Relaxed structures from a DFT study of the etch step *InF4 + *O + HF(g) + H2O(g) → *InF4-F + *O-H + H2O(g) (HF splitting its H-F bond over InF4 and O, with H2O as the proton's relay) on fluorinated bixbyite In2O3(111), with 10.1 F per nm²

They can include metastable forms, forms that only their symmetry keeps from distorting, and reference structures, such as a clean host or a free molecule. Many lattices were held, and may come from another functional. Learned potentials proposed many of the starting structures, and made any amorphous part.

A slab (19 F, 1 H, 48 In and 63 O atoms), relaxed in r2SCAN+rVV10 with the first 40 atoms held:
131
Lattice="14.3236 0 0 -7.1618 12.4046 0 0 0 25" pbc="T T F"
O -0.072 6.263 6
O 1.769 9.211 6
O -1.705 9.331 6
O 3.417 6.011 6.369
O -3.668 6.436 6.37
O 0.243 12.359 6.369
O 10.505 0.03 6.508
O 8.788 2.981 6.468
O 1.933 3.287 6.508
O 5.347 3.3 6.468
O 7.343 6.12 6.468
O 9.039 9.083 6.508
In -0.003 8.268 6.784
In 6.966 1.944 6.857
In 9.152 5.06 6.857
In 5.36 5.396 6.857
In -1.804 5.543 6.966
In 3.259 8.071 6.965
In -1.463 11.191 6.966
In 10.611 2.016 7.104
In 3.6 2.203 7.105
In 1.517 5.307 7.093
In 7.267 8.181 7.105
In -3.327 8.433 7.094
In 1.802 11.065 7.093
In 0.326 2.225 7.333
In -5.4 11.005 7.333
In 5.066 11.575 7.333
O 1.904 0.682 7.372
O 12.775 1.308 7.37
O 6.798 10.41 7.373
O 5.116 0.781 7.595
O 11.085 4.04 7.595
O 5.277 7.579 7.595
O -0.346 4.232 7.854
O 3.665 9.989 7.854
O -3.326 10.585 7.854
O 1.596 7.308 8.069
O -1.633 7.364 8.07
O 0.03 10.133 8.069
O 7.228 2.214 8.933
O 5.466 5.065 8.926
O 8.788 5.136 8.929
O 10.573 1.832 9.241
O 3.431 2.368 9.222
O 7.456 8.181 9.239
O -3.922 8.268 9.328
O 1.968 11.632 9.345
O 1.902 4.912 9.371
O 0.33 2.01 9.529
O -5.616 11.139 9.496
O 5.311 11.674 9.475
In 5.34 1.284 9.752
In 12.6 1.337 9.823
In 10.537 4.018 9.779
In 5.609 7.116 9.809
In 2.05 0.823 9.905
In 6.868 10.196 9.88
In 7.163 4.08 9.983
In 0.031 4.17 10.028
In 3.808 4.322 10.029
In -3.603 10.262 10.004
In 3.543 10.334 9.983
In 8.728 1.161 10.122
In 8.937 6.937 10.117
In 1.75 7.011 10.119
In -2.058 7.363 10.13
In 0.223 10.496 10.152
O -3.236 12.311 10.515
O -1.872 3.406 10.626
O -0.27 6.251 10.62
O 5.167 9.056 10.56
O -1.601 9.456 10.575
O 6.833 0.126 10.679
O 3.8 6.493 10.745
O 1.799 9.07 10.725
O 10.794 5.885 10.755
O 5.44 3.12 10.928
O 8.911 3.245 10.975
O 7.045 5.912 10.991
O 12.781 0.909 11.911
O 1.79 0.788 12.026
O 7.175 10.414 12.003
O 3.213 4.215 12.083
O 8.875 7.534 12.134
O 3.675 10.809 12.052
O 9.036 0.839 12.195
H 2.27 3.973 12.165
O -3.861 10.115 12.173
F 1.671 6.641 12.314
O -2.02 7.414 12.45
O 0.327 4.044 12.498
O 0.116 10.582 12.516
F 5.803 7.415 12.738
In -3.658 12.179 12.736
In -1.535 2.91 12.752
In -0.351 6.17 12.847
In -1.758 9.439 12.775
In 5.293 9.548 12.809
In 7.093 0.217 12.897
In 3.72 6.462 12.928
In 1.941 9.6 12.94
In -7.065 12.365 12.913
In 4.847 3.062 12.976
In 10.53 6.425 12.96
In 10.875 0.2 13.107
O 5.16 1.032 13.064
In 9.093 2.903 13.107
F 6.981 3.584 13.084
In 7.408 5.966 13.064
F -2.192 4.913 13.321
In 8.71 9.24 13.335
O 9.204 4.947 13.484
O 3.56 8.454 13.491
O 11.018 2.222 13.631
F 5.26 5.137 13.624
F 0.189 8.252 13.583
F -2.186 11.015 14.048
F 5.47 11.657 14.004
F -0.084 1.857 14.075
F -5.419 11.359 14.061
F 3.116 2.615 14.168
F -3.875 8.273 14.218
F 2.326 11.32 14.242
F 6.824 9.456 14.311
F 7.855 1.562 14.357
F 2.713 5.396 14.446
In 1.316 3.762 14.494
F 7.933 7.227 14.571
F 0.042 5.497 14.757
F 1.161 3.188 16.336
